Calculated properties

## amorphous InGaZnO4 of low density (4.75 g/cm³), O atom (bonded to 2 In and 1 Ga at 1.84 to 2.19 Å), defect-free, quenched sample 4
HSE06 on r²SCAN geometries results
remark: such values missed their lab check; a learned potential made the glass
¹⁷O quadrupolar coupling constant C_Q: 5.35 MHz